Calculated properties

2H-MoTe₂ (space group P63/mmc) with Se replacing 1% of the Te atoms (2.6×10²⁰ cm⁻³), bulk layered structure, periodically repeated neutral impurities, r2SCAN+rVV10 lattice of the pure host, spin-orbit coupling not included / TASK on r²SCAN+rVV10 geometries (remark: not checked against measurements) / energy of the conduction valley at K relative to the band edge (undoped host): 0.026 eV / change on doping in the energy of the conduction valley at K relative to the band edge: -0.011 eV / depth of the valence valley at K below the valence band edge (undoped host): 0.038 eV / change on doping in the depth of the valence valley at K below the valence band edge: 0.007 eV
2H-MoTe₂ (space group P63/mmc) with C replacing 2.08% of the Te atoms (5.4×10²⁰ cm⁻³), bulk layered structure, periodically repeated neutral impurities, r2SCAN+rVV10 lattice of the pure host, spin-orbit coupling not included / LAK on r²SCAN+rVV10 geometries (remark: not checked against measurements) / energy of the conduction valley at K relative to the band edge (undoped host): 0.172 eV / change on doping in the energy of the conduction valley at K relative to the band edge: -0.041 eV / depth of the valence valley at K below the valence band edge (undoped host): 0.025 eV / change on doping in the depth of the valence valley at K below the valence band edge: -0.075 eV
2H-MoS2 (P63/mmc) with V on 3.12% of the Mo sites (5.8×10²⁰ cm⁻³), bulk layered crystal, periodic array of neutral dopants, at the undoped r2SCAN+rVV10 lattice, no spin-orbit coupling / LAK on r²SCAN+rVV10 geometries (remark: not checked against measurements) / energy of the conduction valley at K relative to the band edge (undoped host): 0.038 eV / change on doping in the energy of the conduction valley at K relative to the band edge: -0.016 eV